Calculated properties

At the r2SCAN level, an In atom (bonded to 6 O and 1 H; to 6 O without the defect; 2.27 Å from the defect) at an O vacancy holding one H (charge +1; as H on metal; the missing O was bonded to 2 In and 2 Ga; nearest metals In at 2.0 Å, Ga at 2.3 Å, In at 2.3 Å, Ga at 2.4 Å and In at 2.9 Å) in amorphous In-Ga-Zn oxide (In:Ga:Zn = 3:2:1) (remark: not checked against measurements; a learned potential made the glass; without the cell's charged background, about 0.2 eV higher per unit of positive charge; with the core hole its sign may differ) shows an initial-state In 1s binding-energy shift (relative to its element's mean in the defect-free film) of 0.65 eV and an initial-state In 1s binding-energy shift (relative to the same atom without the defect) of 0.49 eV. At the rev-vdW-DF2 level, an adlayer of atomic Br on Si-terminated ZrSi2(021) (axes c < a < b) (0.92 nm² cell) (remark: not checked against measurements) shows a mean formation energy per adsorbate (7.6 per nm², against Br2(g)) of -1.75 eV, a mean formation energy per adsorbate (8.7 per nm², against Br2(g)) of -1.65 eV and a mean formation energy per adsorbate (9.8 per nm², against Br2(g)) of -1.59 eV. According to ωB97X-D3(BJ), gaseous Si(SiH3)F2 (name: difluoro(silyl)silicon) has a Hirshfeld charge on the central Si atom of 0.34 e, a Hirshfeld charge on the silyl ligand of 0.06 e, a Hirshfeld charge on each F atom of -0.20 e, a Hirshfeld spin population on the central Si atom of 0.69, a Hirshfeld spin population on the silyl ligand of 0.19 and a Hirshfeld spin population on each F atom of 0.06. At the LAK ΔSCF on r²SCAN geometries level, a W atom (bonded to 2 O at 2.03 to 2.17 Å and 8 W at 2.62 to 3.20 Å; 4.6 Å from the defect's centre; in the electrode's outer plane) at Cl on O's site (1.8 Å into the amorphous Al2O3 from the electrode's outer plane) in a stack of amorphous Al2O3 sandwiched between W(110) electrodes with 6.2 additional O atoms/nm² (remark: atoms' shifts narrowly missed their lab check; one small model of the interface; the stack has a lower, rebuilt form; includes a wider rearrangement of the stack; atoms move off their sites) shows a core-level W 4f7/2 binding energy (from the Fermi level, calibrated to one measured line) of 31.20 eV and a core-level W 4f binding-energy shift (relative to the mean line inside the electrode without the defect) of 0.00 eV. At the PBEsol ΔSCF on r²SCAN+rVV10 geometries level, a W atom (in F4W; bonded to 4 F, and to Mo of the surface) of the adsorbed product of the step WF5* → WF4* + F* (earlier: WF6 dissociates at its bond to F) on bare Mo(110) (coverage 0.89 per nm²) (remark: not checked against measurements; the product may have lower forms; less sure for a transition metal in a compound) shows a core-level W 4f7/2 binding-energy shift (relative to W bonded to 6 F in gaseous WF6, after adding the adsorbate-free surface's work function) of -7.61 eV. According to optB88-vdW//rev-vdW-DF2, Rh(C5H7O2)2 adsorbed on the (111) facet of Rh (acac: acetylacetonate) (remark: the same calculation in rev-vdW-DF2 missed its lab check) has a formation energy (against Rh(s), CH4(g), H2O(g) and H2(g)) of 8.48 eV. According to r2SCAN, an In atom (bonded to 5 O; 3.71 Å from the defect) at an O vacancy (charge +2; the missing O was bonded to 3 In; nearest metals In at 2.5 Å, In at 2.7 Å, In at 2.8 Å, In at 2.9 Å and In at 3.6 Å) in amorphous In2O3 (remark: such values missed their lab check, which had only other elements; a learned potential made the glass) has a quadrupole coupling C_Q of ¹¹⁵In of 226 MHz and a field-gradient asymmetry η of 0.35. According to rev-vdW-DF2, the bond scission of adsorbed CH3CH2OH that gives CH2CH2OH* and H* on nickel (111) (remark: not checked against measurements) has a reaction energy (each species adsorbed separately) of 0.13 eV. At the LAK on r²SCAN geometries level, a Zn atom (bonded to 5 O; 3.73 Å from the defect) at an O vacancy holding one H (charge +1; as H on metal; the missing O was bonded to 2 Ga and 1 Zn; nearest metals Ga at 1.9 Å, Zn at 1.9 Å, Ga at 2.4 Å, Ga at 2.4 Å and Ga at 3.4 Å) in amorphous indium gallium zinc oxide with an atomic ratio of In:Ga:Zn = 2:1:1 (remark: such values missed their lab check; a learned potential made the glass) shows a quadrupole coupling C_Q of ⁶⁷Zn of -20.6 MHz. According to RPBE-D3//r²SCAN+rVV10, AsH3 adsorbed on bare amorphous InGaZnO4 (coverage 0.86 per nm², intact) (remark: not checked against measurements; one small patch, and a learned potential made the glass) has an adsorption energy (negative if bound) of -0.87 eV. According to r²SCAN ΔSCF on r²SCAN+rVV10 geometries, a C atom (bonded to 3 H and Si; one of 4 alike) of intact adsorbed SiMe4 on clean RuAl(110) (at a coverage of 1.00/nm²) (remark: not checked against measurements; the hole is probably overscreened in this small cell; a charge-transfer final state, so the main line may lie higher) has a core-level C 1s binding-energy shift (relative to C bonded to 3 H and Si in gaseous SiMe4, after adding the adsorbate-free surface's work function) of -0.08 eV and a final-state (screening) part of the C 1s shift (relative to C bonded to 3 H and Si in gaseous SiMe4, after adding the adsorbate-free surface's work function) of -0.98 eV. According to ωB97M-V//r²SCAN+rVV10 with a CCSD(T) cluster correction, the etch step (*O)Si(CH3)3 + HF(g) → (*O)SiF(CH3)2 + CH4(g) (HF replacing CH3) on α-cristobalite SiO2(101) with surface densities of 2.4 × 10^14 cm⁻² OSiMe3 and 2.4 × 10^14 cm⁻² OH (surface area of 1.63 nm² per cell) (remark: not checked against measurements) has an adsorption energy before reaction (negative if bound) of -0.35 eV, a reaction energy (from the separated reactants to the separated products) of -1.74 eV and a reaction energy (from the separated reactants to the adsorbed products, before desorption) of -1.92 eV.